DFT results

r²SCAN+rVV10 predicts that the Ta(110)/w-Al0.67Sc0.33N(0001)/Ta(110) capacitor in short circuit (8 cation planes thick, ordered alloy with zigzag chains of the rarer cation, bcc Ta strained to fit the film, single domain, at the interface that the polarization points away from) (remark: not checked against measurements; the electrode is strained by up to 5.2%; an interface reacted) has an interfacial N–Ta contact density (N in the film, Ta in the electrode) of 26.5 per nm², a minimum d(N–Ta) across the interface (film N, electrode Ta) of 2.04 Å, a mean separation of film N and electrode Ta atoms in contact across the interface of 2.22 Å, an interfacial Al–Ta contact density (Al in the film, Ta in the electrode) of 20.5 per nm², a minimum d(Al–Ta) across the interface (film Al, electrode Ta) of 2.70 Å and a mean separation of film Al and electrode Ta atoms in contact across the interface of 3.02 Å.